Computed values

At the r²SCAN level, SrBrCl (space group P4/nmm, tetragonal) shows a V/N of 28.7 Å3/atom.
At the r²SCAN level, NbO2F (niobium dioxyfluoride) (space group Cc, monoclinic) shows a heat of formation of -2.97 eV per atom.
In experiments on SrZrO3 (Pnma), the static permittivity is 30 (ceramic, at 7 GHz). At the r²SCAN level, SrZrO3 (space group Pnma) shows a static dielectric constant of 35.6.
At the PBEsol, at 300 K with vibrations level, Zn5Al (space group Cmmm, orthorhombic) shows a finite-temperature volume V at 300 K (DFT-PBEsol, vibrations included) of 14.95 Å3/atom.
At the r²SCAN level, CaZnNF (space group R-3m, rhombohedral) shows a heat of formation of -1.88 eV per atom.
At the r²SCAN level, LiAl5 (space group Cmmm, orthorhombic) shows a heat of formation of -0.03 eV per atom.
According to r²SCAN, Cu2Al3 (space group P-3m1, trigonal) has a V/N of 14.6 Å3/atom.
At the r²SCAN level, Zr3ReIn2 (space group P4/mmm, tetragonal) shows a heat of formation of -0.37 eV per atom.
According to r²SCAN, ScIrSb (space group F-43m, cubic) has a net magnetic moment μ of 0.00 μ_B/atom.
According to HSE06, PbLaO2Cl (space group Cmcm) has a calculated minimum vertical gap between the valence and conduction bands of 4.59 eV.
At the r²SCAN level, ZnZr(BO3)2 (space group R-3, rhombohedral) shows a net magnetic moment μ of 0.00 μ_B/atom.
At the r2SCAN+rVV10 level, Cd5Te4Cl2 (space group P-4m2) shows a net magnetic moment μ of 0.00 μ_B/atom.
At the PBEsol, from the optical spectrum level, Sc2HfSe4 (space group Cmmm, orthorhombic) (wavelength: 633, thickness: 200) shows an ω_p,intra of 4.25 eV.
At the r²SCAN level, Li2CaSiO4 (lithium calcium silicate) (space group Pmn2_1, orthorhombic) shows a net magnetic moment μ of 0.00 μ_B/atom.
At the r²SCAN level, Na2SrTa2O7 (space group I4/mmm, tetragonal) shows a m*_DOS,e of 1.19 m_0, an electron effective mass in the lightest direction of 0.31 m_0, a CB to CB+1 separation ΔE at the CBM k-point of 0.10 eV, a density of states effective mass of holes m_dh of 4.68 m_0, a m_h* along the lightest direction of 2.66 m_0 and a maximum eigenvalue of the hole effective-mass tensor of 7.72 m_0.
According to DD-r2SCANH, ScAlO3 (scandium aluminate) (space group R3c, rhombohedral) has a calculated band-gap energy of 7.87 eV.
According to r²SCAN, NaBeF3 (sodium trifluoroberyllate) (space group P2_12_12_1, orthorhombic) has a high-frequency relative permittivity of 1.79.
At the r²SCAN level, LaRu2GeSi (space group I4mm) shows a lowest zone-centre optical mode frequency of 114 cm⁻¹ and a maximum phonon frequency ω_max at the Gamma point (no NAC) of 386 cm⁻¹.
At the r²SCAN level, TiCrH3 (space group R3m, rhombohedral) shows a maximum local moment m_max of 2.58 Bohr magnetons, a saturation magnetisation μ_0M_s of 0.00 T, a spin polarization ratio at the Fermi energy (absolute value) of 0.0 % and an energy of the lowest non-ferromagnetic order relative to the ferromagnetic state of -230.8 meV per magnetic atom.
At the r²SCAN level, Fe2CoAl (space group F-43m) shows a V/N of 11.7 Å3/atom.
At the r²SCAN level, ScCuSi (space group Pmma) shows a V/N of 16.2 Å3/atom.
According to r2SCAN, averaged at 300 K, Si12O23 (space group P1) has a ⟨m_h*⟩ of 9.73 m_0.
According to r2SCAN+rVV10, RbTa3O6 (space group P-62m, hexagonal) has a maximum local moment m_max of 0.18 Bohr magnetons, a saturation magnetisation μ_0M_s of 0.00 T and an energy of the lowest non-ferromagnetic order relative to the ferromagnetic state of -65 meV per magnetic atom.
At the r2SCAN+rVV10 level, NaLi4I5 (space group Cmc2_1, orthorhombic) shows a V/N of 33.9 Å3/atom.